| crystal | space group | functional | worst-axis resistivity scaling figure of merit ρ<sub>0</sub> × λ [×10⁻¹⁶ Ω m²] | current spin polarisation P [%] |
|---|---|---|---|---|
| AlMnPd<sub>6</sub> | P4/mmm | r²SCAN | 9.58 | 18 |